DFT results

compound & case & theory & remark & activation energy of diffusion [eV] \\
\hline
additional O atom in a-W₂N & in one simulation cell, at the highest saddle point of the most favorable long-range diffusion path, 1.96, 2.03 and 2.05 Å from neighboring W atoms, excluding zero-point energy & PBEsol on rescaled r²SCAN geometries & not checked against measurements; a cell of the glass isn't fully settled; the settled glass's own saddles weren't calculated, which makes the barrier unsure; a most stable site has a host atom moved to another place, and a lower one may have been missed; one hop may have a higher saddle; for H in metallic glasses such barriers are mostly above the measured ones; a learned potential made the glass & 2.07 \\
an extra O atom in amorphous Ta39Al14N47 & in one cell, at the highest saddle of the easiest endless path, with nearby atoms Al 1.90, Al 1.94, Ta 1.99 Å away, without zero-point energy & RPBE on rescaled r²SCAN geometries & not checked against measurements; the glass itself settled at a site, which makes this unsure; a most stable site has a host atom moved to another place, and a lower one may have been missed; an unconverged hop may be higher; for H in metallic glasses such barriers are mostly above the measured ones; a learned potential made the glass & 2.23 \\
an extra O atom in amorphous W2C & in one cell, at the highest saddle of the easiest endless path, with nearby atoms W 1.91, W 1.93, W 1.96 Å away, without zero-point energy & RPBE on rescaled r²SCAN geometries & not checked against measurements; a most stable site has a host atom moved to another place, and a lower one may have been missed; for H in metallic glasses such barriers are mostly above the measured ones; a learned potential made the glass & 3.37 \\
additional He atom in a-Ti₄₂Si₈N₅₀ & average over simulation cells, zero-point energy not included & PBEsol on rescaled r²SCAN geometries & not checked against measurements; a cell of the glass isn't fully settled; the settled glass's own saddles weren't calculated, which makes the barrier unsure; a most stable site has a host atom moved to another place, and a lower one may have been missed; for H in metallic glasses such barriers are mostly above the measured ones; a learned potential made the glass & 2.03 \\
additional N atom in a-Ta₅₀Si₂₀N₃₀ & average over simulation cells, zero-point energy not included & PBEsol on rescaled r²SCAN geometries & not checked against measurements; the glass itself settled at a site, which makes this unsure; exchange with the host's own atoms wasn't searched, and may be easier; for H in metallic glasses such barriers are mostly above the measured ones; a learned potential made the glass & 2.19 \\
additional S atom in a-Ti₃₅Al₁₅N₅₀ & in one cell, at the highest saddle of the easiest endless path, with nearby atoms Ti 2.33, Ti 2.41, Ti 2.43, Ti 2.60, N 2.61, N 2.66, Ti 2.96 Å away, without zero-point energy & RPBE on rescaled r²SCAN geometries & not checked against measurements; a site's energy may be too low, if the glass itself settled; the glass itself settled at a saddle, which makes this unsure; a most stable site has a host atom moved to another place, and a lower one may have been missed; for H in metallic glasses such barriers are mostly above the measured ones; a learned potential made the glass & 4.40 \\
an extra Br atom in amorphous TiSi & mean over cells, without zero-point energy & RPBE on rescaled r²SCAN geometries & not checked against measurements; a site's energy may be too low, if the glass itself settled; a most stable site has a host atom moved to another place, and a lower one may have been missed; a saddle's energy may be too low, if the glass itself settled; an unconverged hop may be higher; the chain of hops may not join up in DFT; for H in metallic glasses such barriers are mostly above the measured ones; a learned potential made the glass & 2.77 \\
additional S atom in a-WN & in a single cell, at the maximum saddle of the easiest endless path, nearby N 2.17, W 2.25, W 2.26, W 2.58, W 2.64, W 2.84 Å, excluding zero-point vibrations & PBEsol on rescaled r²SCAN geometries & not checked against measurements; the glass itself settled at a site, which makes this unsure; a most stable site has a host atom moved to another place, and a lower one may have been missed; an unconverged hop may be higher; for H in metallic glasses such barriers are mostly above the measured ones; a learned potential made the glass & 4.19 \\
additional Br atom in a-TaN & in one cell, at the highest saddle of the easiest endless path, with nearby atoms Ta 2.48, N 2.55, Ta 2.56, Ta 2.68, Ta 2.77, Ta 2.79, Ta 2.79, Ta 3.07 Å away, without zero-point energy & RPBE on rescaled r²SCAN geometries & not checked against measurements; a cell of the glass isn't fully settled; the settled glass's own saddles weren't calculated, which makes the barrier unsure; a most stable site has a host atom moved to another place, and a lower one may have been missed; for H in metallic glasses such barriers are mostly above the measured ones; a learned potential made the glass & 4.09 \\
additional F atom in a-Ru₇₀Ta₃₀ & average over simulation cells, zero-point energy not included & r2SCAN & not checked against measurements; the glass itself settled at a site, which makes this unsure; a most stable site has a host atom moved to another place, and a lower one may have been missed; an unconverged hop may be higher; for H in metallic glasses such barriers are mostly above the measured ones; a learned potential made the glass & 2.02 \\
additional F atom in a-Ta₂N & in one cell, at the highest saddle of the easiest endless path, with nearby atoms Ta 2.00, Ta 2.18, N 2.23, Ta 2.39, Ta 2.43 Å away, without zero-point energy & RPBE on rescaled r²SCAN geometries & not checked against measurements; a site's energy may be too low, if the glass itself settled; a most stable site has a host atom moved to another place, and a lower one may have been missed; for H in metallic glasses such barriers are mostly above the measured ones; a learned potential made the glass & 2.56 \\
an extra F atom in amorphous Ta50Si20N30 & in one cell, at the highest saddle of the easiest endless path, with nearby atoms Ta 2.02, Si 2.27, Ta 2.36, Ta 2.50 Å away, without zero-point energy & RPBE on rescaled r²SCAN geometries & not checked against measurements; the glass itself settled at a site, which makes this unsure; for H in metallic glasses such barriers are mostly above the measured ones; a learned potential made the glass & 2.72 \\